## α-cristobalite SiO2(101) with 4.9 single silanols per nm², reaction O-AsCl2* + H2O → O-AsCl(OH)* + HCl (co-reactant's ligand exchange; following O-H* + AsCl3 → O-AsCl2* + HCl; the grafted As is bonded to one O of the surface), 1.63 nm² cell
r2SCAN+rVV10 results
highest occupied orbital energy E_HOMO of the unreacted slab (vacuum level at zero): -7.81 eV
slab LUMO energy relative to vacuum before the reaction step: -2.57 eV
Δμz per cell at the TS relative to the surface before reaction (z along the outward normal): 0.15 e Å

## hydroxylated m-HfO₂(001) slab carrying 7.6 bridging OH groups per square nanometre, reaction O-H* + O-GaMe2* → (O)2GaMe* + CH4 (later ligand exchange; following O-H* + GaMe3 → O-GaMe2* + CH4; the grafted Ga is bonded to two O of the surface), calculated in a cell of 1.06 square nanometers
r2SCAN+rVV10 results
remark: may be largely strain
vacuum-referenced highest occupied level of the reacted slab once any volatile product has desorbed: -6.60 eV
lowest unoccupied energy level of the product slab with respect to vacuum, without any gaseous by-product: -2.04 eV
reaction-induced change in the cell's outward surface dipole, with any gaseous byproduct removed, relative to the surface before the step: 0.14 e Å

## AlN(0001), with OH on three in four of the top Al atoms and H2O on the rest, etch step *Al + *OH + HCl(g) + H2O(g) → *Al-Cl + H2O(g) + H2O(g) (HCl turning OH into H2O, with H2O as the proton's relay), 1.00 nm² cell
r2SCAN+rVV10 results
remark: one edge is a state of the slab's back; the polar slab has an unscreened field; the surface is metastable, as it has a lower form
slab valence band maximum (VBM) including surface states, relative to vacuum, before reaction: -6.93 eV
lowest unoccupied level of the slab relative to the vacuum level before reaction: -3.46 eV

## Si₀.₅Ge₀.₅(100)(2×1) with two H per dimer (one on each atom), etch step (*Ge)(*Si)GeH2 + H(g) → (*Ge)GeH3 + *Si• (H• breaking the Ge-Si back bond, from the Ge side; once the site has reacted with 1 H2), at a site with one Ge that starts bonded to H at 1.53, H at 1.54, Si at 2.39 and Ge at 2.43 Å, whose 2.39 Å bond breaks, 1.22 nm² cell
r2SCAN+rVV10 results
remark: its k-points omit Γ, so the gap may be too wide; one random arrangement of the alloy
slab valence band maximum (VBM) including surface states, relative to vacuum, before reaction: -5.07 eV
lowest unoccupied level of the slab relative to the vacuum level before reaction: -3.31 eV

## Si(110):H (1 H per top Si), etch step (*Si)(*SiH)2SiH + F(g) → (*Si)(*SiH)2Si• + HF(g) (F• taking H), computational cell spanning 1.25 nm² in the surface plane
r2SCAN+rVV10 results
remark: its k-points omit Γ, so the gap may be too wide
slab valence band maximum (VBM) including surface states, relative to vacuum, before reaction: -5.31 eV
lowest unoccupied level of the slab relative to the vacuum level before reaction: -3.23 eV
vacuum-referenced energy of the slab's highest occupied state after reaction and desorption of any volatile product: -5.07 eV
vacuum-aligned lowest unoccupied level of the product slab, free of gaseous products: -3.86 eV

## hydroxylated MgO(111), with 13.1 bridging OH per nm², etch step *Mg + *OH + HI(g) → *Mg-I + H2O(g) (HI turning OH into H2O), 0.91 nm² cell
r2SCAN+rVV10 results
slab valence band maximum (VBM) including surface states, relative to vacuum, before reaction: -3.82 eV
lowest unoccupied level of the slab relative to the vacuum level before reaction: -0.60 eV
vacuum-referenced energy of the slab's highest occupied state after reaction and desorption of any volatile product: -5.73 eV
vacuum-aligned lowest unoccupied level of the product slab, free of gaseous products: -2.55 eV

## pristine AlAs(110), reaction Zn (adatom) + Al (top layer) → Zn (top layer) + Al (adatom) (incorporation of an adatom), calculated in a cell of 1.36 square nanometers
r2SCAN+rVV10 results
remark: its k-points omit Γ, so the gap may be too wide
highest occupied level of the slab (with Zn as an adatom, relative to vacuum): -5.41 eV
lowest unoccupied level of the slab (with Zn as an adatom, relative to vacuum): -3.79 eV
highest occupied level of the slab (with Zn in the top layer, and the Al atom that it displaced as an adatom nearby, relative to vacuum): -5.42 eV
lowest unoccupied level of the slab (with Zn in the top layer, and the Al atom that it displaced as an adatom nearby, relative to vacuum): -3.70 eV

## NH₂/H-terminated GaN(10-10) (one NH₂ per surface Ga, one H per surface N), reaction N-H* + AlMe3 → N-AlMe2* + CH4 (first ligand exchange), calculated in a cell of 0.99 square nanometers
r2SCAN+rVV10 results
highest occupied orbital energy E_HOMO of the unreacted slab (vacuum level at zero): -5.08 eV
slab LUMO energy relative to vacuum before the reaction step: -2.52 eV
vacuum-referenced highest occupied level of the reacted slab once any volatile product has desorbed: -5.57 eV
lowest unoccupied energy level of the product slab with respect to vacuum, without any gaseous by-product: -3.29 eV

## OH-covered a-InGaZnO₄ with 6.9 OH sites per nm², reaction OH* + H2S → SH* + H2O (surface group's replacement), calculated in a cell of 1.16 square nanometers
r2SCAN+rVV10 results
remark: one patch of a glass that a learned potential made; other bonds change too
vacuum-referenced highest occupied level of the reacted slab once any volatile product has desorbed: -6.36 eV
lowest unoccupied energy level of the product slab with respect to vacuum, without any gaseous by-product: -4.17 eV
reaction-induced change in the cell's outward surface dipole, with any gaseous byproduct removed, relative to the surface before the step: -0.12 e Å

## β-Si₃N₄(10-10) with surface group densities of 4.5 nm⁻² for NH₂ and 4.5 nm⁻² for NH, etch step (*N)3SiF + HF(g) → (*N)2SiF2 + *NH (HF breaking the Si-N back bond, with a neighbouring group of the surface as the proton's relay), computational cell spanning 1.32 nm² in the surface plane
r2SCAN+rVV10 results
slab valence band maximum (VBM) including surface states, relative to vacuum, before reaction: -5.01 eV
lowest unoccupied level of the slab relative to the vacuum level before reaction: -0.74 eV
change in outward dipole moment per cell from the initial surface to the adsorbed products: -0.03 e Å

## Ge(110):H (1 H per top Ge), etch step (*Ge)(*GeH)2GeH + Br2(g) → (*GeH)2GeHBr + *GeBr (Br2 breaking the Ge-Ge back bond), computational cell spanning 1.36 nm² in the surface plane
r2SCAN+rVV10 results
remark: its k-points omit Γ, so the gap may be too wide
slab valence band maximum (VBM) including surface states, relative to vacuum, before reaction: -4.97 eV
lowest unoccupied level of the slab relative to the vacuum level before reaction: -2.84 eV
vacuum-referenced energy of the slab's highest occupied state after reaction and desorption of any volatile product: -5.47 eV
vacuum-aligned lowest unoccupied level of the product slab, free of gaseous products: -3.54 eV

## clean GaP(110), reaction As2(g) → As2* (adsorption of a growth species), 1.25 nm² cell
r2SCAN+rVV10 results
remark: its k-points omit Γ, so the gap may be too wide
energy of the highest occupied slab level before adsorption, vacuum-referenced: -5.79 eV
lowest unoccupied level of the slab before adsorption, relative to vacuum: -3.92 eV
slab HOMO level with the molecule adsorbed, relative to the vacuum level: -5.84 eV
LUMO of the slab with the adsorbed molecule vs. vacuum: -4.24 eV

## hydrogen-covered (11-20) surface of 4H-SiC, neutral S atom on C's site, calculated in a cell of 1.07 square nanometers
r2SCAN+rVV10 results
remark: includes a rearrangement of the surface; its k-points omit Γ, so the gap may be too wide
highest occupied level of the slab (with S in the fourth atomic layer, relative to vacuum): -3.11 eV
lowest unoccupied level of the slab (with S in the fourth atomic layer, relative to vacuum): -2.04 eV
highest occupied level of the slab (with S in the fifth atomic layer, relative to vacuum): -3.13 eV
lowest unoccupied level of the slab (with S in the fifth atomic layer, relative to vacuum): -2.06 eV

## bare diamond(100), with symmetric dimers (2×1), etch step NF3(g) → F (on 1 C) + NF2 (near the surface, with no covalent bond to it) (NF3 breaking its N-F bond), 1.01 nm² cell
r2SCAN+rVV10 results
remark: its k-points omit Γ, so the gap may be too wide; r2SCAN+rVV10's magnetism here may be an artefact
slab valence band maximum (VBM) including surface states, relative to vacuum, before reaction: -5.95 eV
lowest unoccupied level of the slab relative to the vacuum level before reaction: -4.12 eV

## hydroxylated monoclinic ZrO2(-111), with 4.5 bridging OH per nm², reaction O-H* + Ti(OiPr)4 → O-Ti(OiPr)3* + iPrOH (first ligand exchange), 1.33 nm² cell
r2SCAN+rVV10 results
vacuum-referenced highest occupied level of the reacted slab once any volatile product has desorbed: -6.06 eV
lowest unoccupied energy level of the product slab with respect to vacuum, without any gaseous by-product: -1.93 eV
reaction-induced change in the cell's outward surface dipole, with any gaseous byproduct removed, relative to the surface before the step: 0.35 e Å

## clean AlAs(001) with a c(4×4)β surface reconstruction, reaction PH2C(CH3)3(g) → PHC(CH3)3* + H* (dissociative adsorption) at the two atoms of one dimer (bare As and bare As), centrally placed dimer of its block, 1.28 nm² slab cell
r2SCAN+rVV10 results
remark: its k-points omit Γ, so the gap may be too wide
highest occupied orbital energy E_HOMO of the unreacted slab (vacuum level at zero): -5.33 eV
slab LUMO energy relative to vacuum before the reaction step: -4.15 eV